DFT results

formula  space group  system  functional  remark  result
Ga<sub>6</sub>Ge<sub>5</sub>  R-3c  Pb at the Ga position, 1 of 36 replaced  HSE06  doubtful: it includes the strain energy of another functional's geometry  ΔE<sub>sub</sub> 1.29 eV
FeAl<sub>6</sub>  Cmcm  Co at the Al position (site 3 of 3), 1 of 24 replaced  PBEsol  -  ΔE<sub>sub</sub> 0.08 eV
Nb<sub>2</sub>Ru  -  thin (001)-oriented layer, slab thickness of about 10 Å  PBEsol+SOC  -  DOS near E<sub>F</sub> (about ±0.2 eV) 1.497 states/eV per atom
(11-20)-oriented ScInAl surface  P-6m2  slab thickness = 7.0 Å  LDA  doubtful  DOS near E<sub>F</sub> (about ±0.2 eV) 0.760 states/eV per atom
YTaN<sub>2</sub>  Pnma  Ti at the Y position, 1 of 8 replaced  r2SCAN  -  DOS near E<sub>F</sub> (about ±0.4 eV) 0.223 states/eV per atom
LiAgPb<sub>2</sub>Cl<sub>6</sub>  R3  S at the Cl position (site 2 of 2), 1 of 18 replaced  PBEsol  -  total spin moment m<sub>s</sub> of the cell 1 μ_B; maximum spin magnetic moment on a single atom 0.277 μ_B
Ti3RuCoCu  P4mm  W substituting for Ti (next to 4 Co, 4 Ru and 6 Ti), 1 in 12  vdW-DF3-opt1  -  DOS near E<sub>F</sub> (about ±0.4 eV) 0.963 states/eV per atom
Al5As2Sb3  Cm  Sn substituting for Sb (site 2 of 2), 1 in 9  r2SCAN  doubtful  calculated widest gap in the density of states around E<sub>F</sub> 0.704 eV
NbMoN2  P-31m  -  LDA  -  DOS near E<sub>F</sub> (about ±0.4 eV) 0.428 states/eV per atom
NbCo<sub>4</sub>Au  F-43m  neutral Au antisite on the Nb site, 24-atom simulation cell  r2SCAN  -  avg. 1NN radial relaxation around the defect (+ outward, − inward) 0.013 angstrom; largest host-atom relaxation distance 0.058 angstrom
RhZn  Pm-3m  (110) surface, 6.3 Å film  BLYP  -  DOS near E<sub>F</sub> (about ±0.2 eV) 0.942 states/eV per atom
MoNiCu2  P4mm  Co substituting for Ni, 1 in 8  PBEsol  -  DOS near E<sub>F</sub> (about ±0.4 eV) 0.695 states/eV per atom; spin polarization P close to the Fermi level -2.72 %; total spin moment m<sub>s</sub> of the cell 0.516 μ_B; maximum spin magnetic moment on a single atom 0.448 μ_B
(100)-oriented ZrAu<sub>3</sub> surface  Pmmn  slab thickness = 12.0 Å  mBEEF  doubtful: it includes the strain energy of another functional's geometry  surface energy 1.26 J m-2
Pt<sub>5</sub>In  C2/m  neutral Pt vacancy (site 3 of 3), 36-atom simulation cell  PBEsol  -  DOS near E<sub>F</sub> (about ±0.4 eV) 0.861 states/eV per atom
MoReS<sub>3</sub>Se  Pmm2  -  rVV10  -  DOS near E<sub>F</sub> (about ±0.4 eV) 0.517 states/eV per atom
Mn<sub>5</sub>Te<sub>6</sub>  R-3  -  PET-OMat-S (machine-learned potential)  -  Hill-averaged shear modulus G<sub>H</sub> 23.04 GPa; Young's modulus (Voigt–Reuss–Hill average) 57.64 GPa; C<sub>11</sub> 69.94 GPa; C<sub>12</sub> 26.35 GPa; C<sub>13</sub> 25.24 GPa; C<sub>33</sub> 55.64 GPa
BaAs<sub>2</sub>O<sub>6</sub>  C2/c  I at the As position (6-fold site), 1 of 8 replaced  r2SCAN  -  calculated widest gap in the density of states around E<sub>F</sub> 3.041 eV; calculated energy gap between occupied and unoccupied states 3.041 eV
(110)-oriented RuCo<sub>4</sub>Ni surface  Amm2  slab thickness = 5.3 Å  CHGNet 0.3.0 (machine-learned potential)  -  surface energy 1.91 J m-2
LaCu2F6  C2/m  (110) surface, 11.1 Å film  HSE06  -  maximum spin magnetic moment on a single atom 0.474 μ_B
NiC<sub>2</sub>N<sub>2</sub>SeS  Cm  -  BEEF-vdW  -  maximum spin magnetic moment on a single atom 1.315 μ_B; E<sub>mix</sub> (ref. NiC<sub>2</sub>N<sub>2</sub>S<sub>2</sub> and NiC<sub>2</sub>N<sub>2</sub>Se<sub>2</sub>, both C2/m) 1.424 meV atom⁻¹
AuSnBi  F-43m  -  vdW-DF3-opt2  -  calculated bandgap 0.00 eV
(100)-oriented BaSr<sub>3</sub>Sb<sub>2</sub>O surface  I4mm  slab thickness = 9.9 Å  HSE06  -  calculated bandgap 0.73 eV
La2Au4Ag3  Fmmm  (001) surface, 21.7 Å film  PBEsol  -  DOS near E<sub>F</sub> (about ±0.2 eV) 0.523 states/eV per atom
La<sub>2</sub>Rh<sub>3</sub>CuAl<sub>4</sub>  P-4m2  Ni at the Cu position, 1 of 4 replaced  r2SCAN  -  unit-cell parameter a 4.285 angstrom; c 10.23 angstrom; average distance from the dopant site to its 4 nearest neighbors 2.417 angstrom; per-atom volume change ΔV/V<sub>0</sub> -0.340 %